DFT results

amorphous HfAl2O5, Ba on Al's site, mean over sites; HSE06 (remark: this method missed its lab check; a learned potential made the glass); 0 → -1 charge transition level above the valence band top, atoms fixed in the relaxed structure of charge state 0 3.02 eV; Ec − E_vert(0→-1) 2.71 eV
La2O3 glass, C-on-O substitution; HSE06 (remark: this method failed its lab check; a learned potential made the glass); standard deviation of the (+2/+1) trap level above EV among sites 0.06 eV; standard deviation of the (+1/0) trap level above EV among sites 0.15 eV; standard deviation of the (-1/-2) trap level above EV among sites 0.15 eV; standard deviation of the (+1/-1) trap level above EV among sites 0.21 eV; standard deviation of the (0/-2) trap level above EV among sites 0.24 eV; standard deviation of the (+1/-2) trap level above EV among sites 0.17 eV
Ta21.2Hf5.1Zr3.6O70.2 glass; r2SCAN+rVV10 (remark: a learned potential made the glass; this method failed its lab check; its conductivities tend to be low); thermal conductivity at 300 K from Allen-Feldman theory 0.718 W/mK; coefficient of thermal diffusivity at 300 K 0.313 mm²/s
Ga2O3 glass, In-on-Ga substitution, mean across sites; HSE06 (remark: this method failed its lab check; a learned potential made the glass; often metastable); (0/2-) transition level above the valence band 4.20 eV; (0/2-) transition level below the conduction band -0.47 eV